{"compound": "reaction Ir(hfac)(CO)2(g) + 9/7 (CH3)3CNH2(g) → Ir(s) + 24/7 C2H2(g) + 9/7 HCN(g) + 4 CO(g) + 1/2 H2(g) + 6 HF(g)", "system": "hfac: hexafluoroacetylacetonate", "method": "r2SCAN+rVV10//rev-vdW-DF2", "remark": "this method missed its lab check, putting depositions too far uphill", "electronic reaction energy [eV]": 14.44, "reaction free energy with each gas at 1 bar (200 °C) [eV]": 3.75, "reaction free energy with each gas at 1 bar (300 °C) [eV]": 1.77, "reaction free energy with each gas at 1 bar (400 °C) [eV]": -0.22}
{"compound": "glassy Hf2Si2O5N2", "system": "reaction Si-O + NH3 → Si-NH2 + H-O of one molecule with one Si-O bond, one 1.61 Å Si–O bond chosen for a low transition state, attacked Si bonded to 3 O and 1 N, leaving O bonded to 1 Si and 1 Hf at 166° to the bond", "method": "rev-vdW-DF2 on r2SCAN+rVV10 geometries", "remark": "the same calculation in r2SCAN+rVV10 missed its lab check on reaction energies; a learned potential made the glass; other bonds change too; the search is unsure in glasses with a metal; the attacked bond doesn't fully break", "reaction energy (from the free gas and the empty glass, negative if favourable) [eV]": 0.41}
{"compound": "(Mg, Hf)-codoped w-Al0.67Sc0.33N with Mg on 4.17% and Hf on 4.17% of cation sites", "system": "zero stress, single Al28Sc16Hf2Mg2N48 SQS, homogeneous polarization switching via the nonpolar h-BN-like phase", "method": "r2SCAN+rVV10", "volume per cation site (at the transition state) [Å³]": 22.58, "c/a ratio (at the transition state)": 1.294, "calculated band gap (at the transition state) [eV]": 1.94}
{"compound": "free-standing (010) slab of polar orthorhombic (Pca21) Hf0.5Zr0.5O2 with 4 cation layers", "system": "polar axis [001], Hf planes alternating with Zr planes, O → 2 F substitution at a coverage of 2 per 27 Å² on each surface", "method": "r2SCAN+rVV10", "remark": "not checked against measurements; the bare film is only metastable; it may have no barrier to the lower form; only metastable", "energy change from the bare film (per O replaced by 2 F, taking up HF and giving off H2O, negative if favorable) [eV]": -2.608, "change in ionisation energy from the bare film (from the bulk band edge, mean of both faces) [eV]": 1.14}
{"compound": "MgO", "system": "P incorporated on the O sublattice (P(O))", "method": "DD-RSH-CAM", "remark": "the carriers may be the host's own; a charge may not be stable; this method missed its lab check", "highest stable charge [e]": 7}
{"compound": "the aqueous equilibrium [Mn(C2H8N2)(H2O)4]²⁺ ⇌ [Mn(C2H8N2)(OH)(H2O)2]⁺ + H2O + H⁺", "system": "ligand, in any protonation state: ethylenediamine", "method": "r2SCAN-D4/SMD//B3LYP-D4 with no outer waters and a literature proton hydration energy", "remark": "the same calculation in ωB97M-V/SMD missed its lab check; the method's mean absolute error on like measurements is 4.0 log units", "pKa at 25 °C": 11.0}
{"compound": "isolated Co adatom on Cu(100) with 25% Cr in the top layer", "method": "DFT (PBEsol)", "remark": "not checked against measurements; the added element's arrangement is assumed", "barrier for exchange with a surface atom [eV]": 0.859}
{"compound": "Ge(111) whose top-layer Ge atoms each carry one H", "system": "etch step (*Ge)2GeBr2 + Br(g) → (*Ge)GeBr3 + *Ge• (Br• breaking the Ge-Ge back bond; once the site has reacted with 1 HBr), 1.25 nm² supercell", "method": "HSE06-D3(BJ)//r2SCAN+rVV10", "remark": "not checked against measurements; its electronic state is in doubt; without the halogen atom's spin-orbit coupling", "reaction energy (from the separated reactants to the product) [eV]": -1.08}
{"compound": "MgF2(110)", "system": "ligand transfer F* + SnCl4 → Cl* + SnFCl3, which hands Cl to a top Mg atom (originally bonded to 5 F), 1.58 nm² supercell", "method": "transition-state theory on HSE06-D3(BJ)//r2SCAN+rVV10", "remark": "r2SCAN+rVV10 missed its lab check on barriers; a higher saddle may lie on the way; a lower path may exist; the products lie above the transition state; the saddle may be that of another motion", "log10 of the rate of crossing the barrier in s⁻¹ (from the gas at 1 Torr, per free site, 350 °C)": 4.4, "log10 of the rate constant of crossing the barrier in s⁻¹ (from the adsorbed state, 150 °C)": 4.4, "log10 of the rate constant of crossing the barrier in s⁻¹ (from the adsorbed state, 250 °C)": 5.8, "log10 of the rate constant of crossing the barrier in s⁻¹ (from the adsorbed state, 350 °C)": 6.8}
{"compound": "otherwise adsorbate-free InSb(110) surface", "system": "reaction C2H5* → H* + C2H4(g) (β-hydride elimination; the group's β H atom goes to a surface Sb atom that is three or more bonds from its site) at two bonded surface atoms (In-C2H5 and bare Sb), 1.80 nm² supercell", "method": "r2SCAN+rVV10", "remark": "not checked against measurements", "activation barrier (from the start of the path) [eV]": 1.59, "reverse barrier (from the adsorbed products) [eV]": 0.09, "overall barrier (largest rise from any state to a later one, desorption included) [eV]": 1.70}
{"compound": "single interstitial Pt atom in a-Si3N4", "system": "q = +2, ensemble mean over amorphous models, lowest-energy site in each", "method": "DFT (r2SCAN)", "remark": "this method missed its lab check; a learned potential made the glass; the guest binds to a flaw of the glass in some cells", "distance from Pt to its nearest atom [Å]": 1.99}
{"compound": "gaseous FeF2(CO)4", "system": "name: tetracarbonyldifluoroiron", "method": "binary-encounter-Bethe (BEB) theory on G0W0 levels//ωB97X-D3(BJ)", "remark": "not checked against measurements; a ground state's spin is unsure", "total electron-impact ionization cross section at 70 eV [Å²]": 17.1, "total electron-impact ionization cross section at 100 eV [Å²]": 18.0, "total electron-impact ionization cross section at 200 eV [Å²]": 16.1, "total electron-impact ionization cross section at 500 eV [Å²]": 10.5, "total electron-impact ionization cross section at 1000 eV [Å²]": 6.69}
{"compound": "an extra Rh atom in amorphous As2Se3", "system": "charge +2, Fermi level at mid-gap, mean over cells' lowest sites", "method": "HSE06 on r2SCAN geometries", "remark": "not checked against measurements; a learned potential made the glass; the guest binds to a flaw of the glass in some cells; charge or spin leaves the guest in some cells", "solution energy (against a free Rh atom) [eV]": -4.35}
{"compound": "gaseous Fe(acac)3", "system": "name: tris(acetylacetonato)iron", "method": "ωB97M-V//ωB97X-D3(BJ)", "remark": "spin-contaminated", "C 2p share of the orbital emptied by vertical ionization [%]": 59, "O 2p share of the orbital emptied by vertical ionization [%]": 36, "root-mean-square radius of the orbital emptied by vertical ionization [Å]": 1.7}
{"compound": "ligand redistribution WH(O)F3(g) + BH3(g) → WH2(O)F2(g) + BH2F(g)", "method": "ωB97M-V//ωB97X-D3(BJ)", "remark": "not checked against measurements", "reaction enthalpy at 298 K [kJ/mol]": -35.4, "Gibbs energy of reaction at 100 °C and 1 bar [kJ/mol]": -42.2, "Gibbs energy of reaction at 200 °C and 1 bar [kJ/mol]": -43.8, "Gibbs energy of reaction at 300 °C and 1 bar [kJ/mol]": -45.2, "Gibbs energy of reaction at 400 °C and 1 bar [kJ/mol]": -46.6}
{"compound": "reaction Ru(PhEt)(chd)* + O* → Ru(cyclo[CH2CHCHCHCHCH])(PhEt)* + OH* on Ru(10-11)", "system": "PhEt: ethylbenzene, chd: 1,3-cyclohexadiene", "method": "RPBE//rev-vdW-DF2", "remark": "an adsorbed state has a lower form, perhaps behind a barrier; a lower path, on which other bonds change too, may exist", "activation barrier from the separately adsorbed reactants [eV]": 2.23}